DFT results

We ran DFT-PBE on a (001) slab of FeSi-type PtAl (9.8 Å slab) and found that its mean nearest-neighbour distance is 2.565 angstrom, its slab thickness d between the centres of the outermost atoms is 8.078 angstrom and its shortest interatomic distance is 2.529 angstrom.